First-principles data

Q: What does DD-PBE0 on HSE06 geometries give for substitutional platinum (Pt_Ge) in Ge (at the measured lattice, charge +1, spin 1/2, about C3v symmetry, nucleus: Ge with 1 Pt at 2.41 Å and 3 Ge at 2.44 to 2.48 Å, 2.41 Å from the atom with the most spin, mean of 3 alike) (remark: sensitive to the k-mesh; rough, as it's sensitive to the k-mesh; the isotropic part lacks core polarization)?
A: The isotropic hyperfine coupling A_iso of the ⁷³Ge nucleus is -4.41 MHz and the b(⁷³Ge) (hyperfine tensor with A∥ = a + 2b) is -1.23 MHz.